First-principles data

PBEsol gives ScYAl$_{2}$O$_{6}$ (#146) a computed band-gap energy of 4.78 eV.

PBE gives Lu$_{2}$RhCoC$_{2}$ (#47) (biaxial ε$_{∥}$ = +1.5%, (100) plane) a computed band-gap energy of 0.00 eV.

HSE06@PBE predicts that a sheet of PtS2 has a computed band-gap energy of 2.54 eV.

AM05 predicts that a sheet of Nb4SiSe4 has a computed band-gap energy of 0.00 eV.